DFT results

harmonic transition-state theory on optB88-vdW//rev-vdW-DF2 run on CH₃CH₂OH* → CH₂CH₂OH* + H* on Mo(110) already carrying 2.9 × 10¹⁴ (CH₃)₃CN/cm², surface cell area 1.75 nm² (remark: the same calculation in rev-vdW-DF2 missed its lab check on clean surfaces' barriers) finished: log10(k_1/s⁻¹), forward step, T = 200 °C = 1.7, log10(k_1/s⁻¹), forward step, T = 300 °C = 3.5, log10(k_1/s⁻¹), forward step, T = 400 °C = 4.7, log10 of the reverse reaction rate per site in s⁻¹ at unit coverages and 300 °C = 2.3, log₁₀ of the reaction probability per gas-surface collision at 300 °C, without blocking by the layer = -7.4
harmonic transition-state theory on optB88-vdW//rev-vdW-DF2 run on dissociation of adsorbed CH₂CH(O)CCH into adsorbed CHCCH(CH)O and H on Rh(100) (remark: the same calculation in rev-vdW-DF2 missed its lab check on barriers) finished: log10(k_1/s⁻¹), forward step, T = 200 °C = 8.3, log10(k_1/s⁻¹), forward step, T = 300 °C = 9.2, log10(k_1/s⁻¹), forward step, T = 400 °C = 9.8, log10 of the reverse reaction rate per site in s⁻¹ at unit coverages and 300 °C = 8.4